AuIn2 (space group P4/nmm) / DFT-PBEsol / energy of formation -0.06 eV/atom; vs measured: AuIn2 (Fm-3m): formation enthalpy = -18 kcal/mol (298.15 K)
HgCd3STe3 (space group Amm2) / AM05 (remark: doubtful: it includes the strain energy of another functional's geometry) / energy of formation -0.34 eV/atom
Ge2 Mo1 Si2 Ti1 (space group C2) / DFT-r2SCAN / energy of formation -0.31 eV/atom
InLaPt2Al2 (space group P-3m1) / r2SCAN+SOC / energy of formation -0.91 eV/atom
Ga1 In1 S3 Te1 Zn1 (space group P1) / r2SCAN+D3(BJ) / energy of formation -0.78 eV/atom
H6 La1 Na1 Os1 (space group F-43m) / DFT-r2SCAN / energy of formation -0.59 eV/atom
La2 N1 Ni2 O3 (space group Fmmm) / r2SCAN+rVV10 / energy of formation -2.08 eV/atom
Ge1 Si1 Zr4 (space group I422) / r2SCAN+D3(BJ)-ATM / energy of formation -0.85 eV/atom
Ag2 In4 Sc1 (space group P4/mmm) / DFT (LDA) / energy of formation -0.24 eV/atom
Al1 Ca1 Mg1 Zn2 (space group I-4m2) / DFT (LDA) / energy of formation -0.19 eV/atom
Hf1 Pd2 Ti3 (space group P4mm) / r2SCAN+SOC / energy of formation -0.47 eV/atom
Al1 C1 Nb1 (space group P4/nmm) / PET-MAD-S 1.6 (machine-learned potential) / energy of formation -0.36 eV/atom